Simulation summary

crystal  system  theory  remark  result
bare amorphous InGaZnO4  C atom (bonded to O and Co; C-O 1.16 Å, C-Co 1.72 Å) of intact adsorbed dicobalt hexacarbonyl tert-butylacetylene, coverage 0.86 per nm²  PBEsol ΔSCF on r2SCAN+rVV10 geometries  not checked against measurements; one small patch, and a learned potential made the glass; less sure, as electrons probably drifted into a level that the hole pulls down  core-level C 1s binding-energy shift (relative to C bonded to O and Co in gaseous CCTBA, a mean over 6 such atoms) -0.05 eV
OH-terminated α-cristobalite SiO2(101) bearing 4.9 single Si–OH groups per square nanometer  C atom (in C8H14HfNO; bonded to H, 2 C and Hf; one of 5 alike) of the adsorbed product of the step O-Hf(C5H5)(NMe2)2* + MeOH → O-Hf(C5H5)(NMe2)(OMe)* + HNMe2 (earlier: HfCp(NMe2)3 binds at O-H and loses NMe2 as HNMe2), at a coverage of 0.61/nm²  PBEsol ΔSCF on r2SCAN+rVV10 geometries  not checked against measurements; the product may have lower forms  C 1s BE shift from gas-phase CpHf(NMe2)3 (reference atom: C bonded to H, 2 C and Hf) 0.30 eV